Simulation summary

## cesium trichlorostannate [Pna2₁]
r2SCAN+rVV10 results
calculated density: 3.54 g/cm³
energy relative to competing phases: 13 meV/atom
atomization energy per atom: 3.35 eV atom⁻¹
expt.: CsSnCl3 (monoclinic, P21/c): density = 3.45 g/cm³ (single crystal, directly measured density)

## ReB [P63/mmc]
r²SCAN results
calculated density: 15.37 g/cm³
atomization energy per atom: 7.09 eV atom⁻¹
DOS(EF): 0.319 per eV per atom